1. nitrogen incorporated in place of oxygen in a low-density amorphous InGaZnO4 network (mass density 5.24 g/cm³), charge +1, as N bonded to an O, with O bonded to Ga at 1.86 Å, In at 2.31 Å, and N bonded to Ga at 1.88 Å, Ga at 1.89 Å: DFT (r2SCAN) (remark: a learned potential made the glass; the holes would rather be in the valence band) O-N bond length 1.496 Å, highest harmonic wavenumber of the defect's atoms, with the host held 862 cm-1, Bader charge of that O -0.91 e, Bader charge of that N -0.88 e